{"compound": "initially bare Si(100), with buckled dimers (p(2×2)), after adding 13.5 F per nm²", "system": "one impact of a neutral 35 eV Ar atom, incident along the normal, on a line that passes 0.72 Å from F 1.0 Å above the top and 1.81 Å from Si 0.2 Å below the top, slab at 0 K, at the moment of the greatest force on the projectile", "method": "RPBE on r2SCAN geometries", "remark": "not checked against measurements; one trajectory, not a mean", "potential energy referenced to the undisturbed surface and a distant projectile [eV]": 11.99}